We ran r²SCAN on MgMoO4 (magnesium molybdate) (Cmcm) and found that its rms displacement of Mg along the a axis at 298 K is 0.084 Å, its square root of the b-axis mean-square displacement of Mg at 298 K is 0.085 Å, its rms thermal displacement of Mg atoms parallel to c at 298 K is 0.081 Å, its rms displacement of Mo along the a axis at 298 K is 0.066 Å, its square root of the b-axis mean-square displacement of Mo at 298 K is 0.070 Å and its rms thermal displacement of Mo atoms parallel to c at 298 K is 0.080 Å.
When NiPSe3 (nickel phosphorus triselenide) (C2/m) is calculated with r²SCAN+rVV10, the rms displacement of Se along the a axis at 298 K is 0.091 Å, the square root of the b-axis mean-square displacement of Se at 298 K is 0.091 Å and the rms thermal displacement of Se atoms parallel to c at 298 K is 0.109 Å.
When K2ZrF6 (potassium hexafluorozirconate) (C2/c) is calculated with r²SCAN, the rms displacement of F along the a axis at 298 K is 0.126 Å, the square root of the b-axis mean-square displacement of F at 298 K is 0.122 Å and the rms thermal displacement of F atoms parallel to c at 298 K is 0.134 Å.
When langasite-type La3Ga5HfO14 is calculated with r²SCAN, the rms thermal displacement of La atoms parallel to c at 298 K is 0.078 Å, the u_rms,⊥c(La, 298 K) is 0.081 Å, the rms thermal displacement of Ga atoms parallel to c at 298 K is 0.070 Å, the u_rms,⊥c(Ga, 298 K) is 0.080 Å, the rms thermal displacement of Hf atoms parallel to c at 298 K is 0.063 Å and the u_rms,⊥c(Hf, 298 K) is 0.074 Å.